DFT results

Formula & Symmetry & System & Method & Remark & Surface energy σ [J/m2] \\
\hline
Pd6Ag2B & Fm-3m & (111) surface, 9.3 Å film & PET-OMat-S (machine-learned potential) & - & 1.1 \\
Cs₄BeP₂ (11-20) surface & R-3m, No. 166 & 6.0 Å thick film & DFT (PBEsol) & - & 0.2 \\
TiRuCoAl (110) surface & F-43m, No. 216 & 6.3 Å thick film & DFT (r2SCAN) & - & 2.8 \\
Hf₂VZn (110) surface & P4/mmm, No. 123 & 6.9 Å thick film & DFT (r2SCAN) & doubtful & 1.7 \\
CsRhSe₂ (11-20) surface & R3m, No. 160 & 7.8 Å thick film & DFT (PBEsol) & - & 0.5 \\
LaPdGeP (100) surface & P4/nmm, No. 129 & 6.2 Å thick film & hybrid DFT (HSE06) & doubtful: it includes the strain energy of another functional's geometry & 1.2 \\
Ti₂MoGa₂ (101) surface & P4/mbm, No. 127 & 12.1 Å thick film & SevenNet-0 (machine-learned potential) & - & 1.9 \\
Cu₂Ni₃Sn₂ (010) surface & Cm, No. 8 & 5.8 Å thick film & DFT (PBEsol) & - & 1.2 \\